Simulation summary

thermal ALD cycle Rh(CH₂CHCH₂)₃ / purge / O₂ / purge for Rh on Rh(211), doses: 10 Pa for 2 s then 100 Pa for 10 s, with 5 s purges by a mean-field microkinetic model on optB88-vdW//rev-vdW-DF2 (worse than guessing on published processes) (remark: this model missed its lab check; every site acts as a step edge in the model; the precursor already loosens a ligand as it lands; the model has no sink for the precursor's carbon, so any that stays limits growth; saturation is unsure, as dense layers rebuild the surface; no growth of Rh, with solid RhO2 favoured; that may be false, as this functional puts deposition too far uphill; not yet steady) -> net areal density of Rh atoms added per cycle at 100 °C 0.00 atoms/nm²